r2SCAN+rVV10 gives hexagonal Mo3GaTe3 in P63/m an absorption cross section per particle volume (C_abs/V) for a small sphere immersed in water, 400 to 700 nm of 7.0 μm²/μm³ and an absorption cross section per particle volume (C_abs/V) for a small sphere immersed in water, 700 to 1350 nm of 1.3 μm²/μm³. r2SCAN gives cubic TlCdEu2 in Fm-3m an absorption cross section per particle volume (C_abs/V) for a small sphere immersed in water, 400 to 700 nm of 20 μm²/μm³ and an absorption cross section per particle volume (C_abs/V) for a small sphere immersed in water, 700 to 1350 nm of 7.0 μm²/μm³. r2SCAN predicts that hexagonal VNb2B6 in P6/mmm has an absorption cross section per particle volume (C_abs/V) for a small sphere immersed in water, 400 to 700 nm of 20 μm²/μm³ and an absorption cross section per particle volume (C_abs/V) for a small sphere immersed in water, 700 to 1350 nm of 3.6 μm²/μm³. r2SCAN predicts that orthorhombic Hf2As2TeS in Imm2 has an absorption cross section per particle volume (C_abs/V) for a small sphere immersed in water, 400 to 700 nm of 11 μm²/μm³ and an absorption cross section per particle volume (C_abs/V) for a small sphere immersed in water, 700 to 1350 nm of 6.2 μm²/μm³. r2SCAN predicts that tetragonal Pt4MgSr2Si3 in P-4m2 has an absorption cross section per particle volume (C_abs/V) for a small sphere immersed in water, 400 to 700 nm of 27 μm²/μm³ and an absorption cross section per particle volume (C_abs/V) for a small sphere immersed in water, 700 to 1350 nm of 6.9 μm²/μm³. r2SCAN predicts that orthorhombic Zn9Ni2Sc3 in Immm has an absorption cross section per particle volume (C_abs/V) for a small sphere immersed in water, 400 to 700 nm of 20 μm²/μm³ and an absorption cross section per particle volume (C_abs/V) for a small sphere immersed in water, 700 to 1350 nm of 4.7 μm²/μm³. r2SCAN gives Y3PtIn3Ge2 in P-62m an absorption cross section per particle volume (C_abs/V) for a small sphere immersed in water, 400 to 700 nm of 11 μm²/μm³ and an absorption cross section per particle volume (C_abs/V) for a small sphere immersed in water, 700 to 1350 nm of 4.2 μm²/μm³. r2SCAN predicts that monoclinic Al2Zn6Cu in C2/m has an absorption cross section per particle volume (C_abs/V) for a small sphere immersed in water, 400 to 700 nm of 6.8 μm²/μm³ and an absorption cross section per particle volume (C_abs/V) for a small sphere immersed in water, 700 to 1350 nm of 2.4 μm²/μm³. r2SCAN gives CeNiSi in I41md an absorption cross section per particle volume (C_abs/V) for a small sphere immersed in water, 400 to 700 nm of 21 μm²/μm³ and an absorption cross section per particle volume (C_abs/V) for a small sphere immersed in water, 700 to 1350 nm of 4.6 μm²/μm³. r2SCAN gives orthorhombic Ti6AsN4 in Cmcm an absorption cross section per particle volume (C_abs/V) for a small sphere immersed in water, 400 to 700 nm of 20 μm²/μm³ and an absorption cross section per particle volume (C_abs/V) for a small sphere immersed in water, 700 to 1350 nm of 4.6 μm²/μm³. r2SCAN gives orthorhombic Al3Mo in Immm an absorption cross section per particle volume (C_abs/V) for a small sphere immersed in water, 400 to 700 nm of 6.5 μm²/μm³ and an absorption cross section per particle volume (C_abs/V) for a small sphere immersed in water, 700 to 1350 nm of 3.6 μm²/μm³. r2SCAN predicts that orthorhombic Au3CuPd2 in Cmmm has an absorption cross section per particle volume (C_abs/V) for a small sphere immersed in water, 400 to 700 nm of 21 μm²/μm³ and an absorption cross section per particle volume (C_abs/V) for a small sphere immersed in water, 700 to 1350 nm of 5.0 μm²/μm³. r2SCAN gives hexagonal Ga9Co2Ba in P6/mmm an absorption cross section per particle volume (C_abs/V) for a small sphere immersed in water, 400 to 700 nm of 10 μm²/μm³ and an absorption cross section per particle volume (C_abs/V) for a small sphere immersed in water, 700 to 1350 nm of 2.3 μm²/μm³. r2SCAN gives monoclinic ScY2Ca3Se6 in C2/m an absorption cross section per particle volume (C_abs/V) for a small sphere immersed in water, 400 to 700 nm of 11 μm²/μm³ and an absorption cross section per particle volume (C_abs/V) for a small sphere immersed in water, 700 to 1350 nm of 30 μm²/μm³. r2SCAN predicts that orthorhombic Zn4YCa in Immm has an absorption cross section per particle volume (C_abs/V) for a small sphere immersed in water, 400 to 700 nm of 39 μm²/μm³ and an absorption cross section per particle volume (C_abs/V) for a small sphere immersed in water, 700 to 1350 nm of 4.0 μm²/μm³. r2SCAN predicts that tetragonal AuRh3Y4 in P4/mmm has an absorption cross section per particle volume (C_abs/V) for a small sphere immersed in water, 400 to 700 nm of 25 μm²/μm³ and an absorption cross section per particle volume (C_abs/V) for a small sphere immersed in water, 700 to 1350 nm of 5.9 μm²/μm³. r2SCAN predicts that orthorhombic Au3CaSr in Cmcm has an absorption cross section per particle volume (C_abs/V) for a small sphere immersed in water, 400 to 700 nm of 27 μm²/μm³ and an absorption cross section per particle volume (C_abs/V) for a small sphere immersed in water, 700 to 1350 nm of 11 μm²/μm³. r2SCAN predicts that SrTaO3 in P4/mbm has an absorption cross section per particle volume (C_abs/V) for a small sphere immersed in water, 400 to 700 nm of 31 μm²/μm³ and an absorption cross section per particle volume (C_abs/V) for a small sphere immersed in water, 700 to 1350 nm of 37 μm²/μm³. r2SCAN predicts that tetragonal InZn2Pd2 in P4/mbm has an absorption cross section per particle volume (C_abs/V) for a small sphere immersed in water, 400 to 700 nm of 19 μm²/μm³ and an absorption cross section per particle volume (C_abs/V) for a small sphere immersed in water, 700 to 1350 nm of 6.1 μm²/μm³. r2SCAN predicts that La2MgAg3 in P-3m1 has an absorption cross section per particle volume (C_abs/V) for a small sphere immersed in water, 400 to 700 nm of 28 μm²/μm³ and an absorption cross section per particle volume (C_abs/V) for a small sphere immersed in water, 700 to 1350 nm of 6.2 μm²/μm³. r2SCAN predicts that orthorhombic Pd8Ge2As in Immm has an absorption cross section per particle volume (C_abs/V) for a small sphere immersed in water, 400 to 700 nm of 18 μm²/μm³ and an absorption cross section per particle volume (C_abs/V) for a small sphere immersed in water, 700 to 1350 nm of 4.2 μm²/μm³. r2SCAN gives tetragonal Pt3SrP in P4mm an absorption cross section per particle volume (C_abs/V) for a small sphere immersed in water, 400 to 700 nm of 19 μm²/μm³ and an absorption cross section per particle volume (C_abs/V) for a small sphere immersed in water, 700 to 1350 nm of 5.0 μm²/μm³. r2SCAN gives tetragonal Ga8RhLa2 in P4/mmm an absorption cross section per particle volume (C_abs/V) for a small sphere immersed in water, 400 to 700 nm of 15 μm²/μm³ and an absorption cross section per particle volume (C_abs/V) for a small sphere immersed in water, 700 to 1350 nm of 3.8 μm²/μm³. r2SCAN predicts that rhombohedral SnAu4AgMg2 in R-3m has an absorption cross section per particle volume (C_abs/V) for a small sphere immersed in water, 400 to 700 nm of 11 μm²/μm³ and an absorption cross section per particle volume (C_abs/V) for a small sphere immersed in water, 700 to 1350 nm of 2.9 μm²/μm³.